Computed values

BaNi₂Sn₂O₇ in No. 139 was studied in GGA-PBEsol (remark: not the ground state), where its net magnetic moment μ equals 0.31 μB per atom.